DFT results

With PBEsol ΔSCF on HSE06 geometries, we obtain for an O atom (bonded to 1 Si at 1.59 Å and 1 In at 2.05 Å with an angle of 128°; 1.8 Å into the amorphous SiO2 from the interface) in a stack of amorphous SiO2 on amorphous InGaZnO4 (model 2) (remark: atoms' shifts narrowly missed their lab check; one small model of the interface; includes this model's interface dipole) an O 1s core-electron binding energy shift (ΔCEBE), with the a-InGaZnO$_{4}$ interior average set to zero of -0.37 eV, an initial-state component of the oxygen 1s chemical shift from the mean peak position inside the amorphous InGaZnO$_{4}$ of -1.37 eV and a core-hole screening contribution to the O 1s shift with respect to the average line in the interior of the amorphous InGaZnO$_{4}$ of 1.00 eV.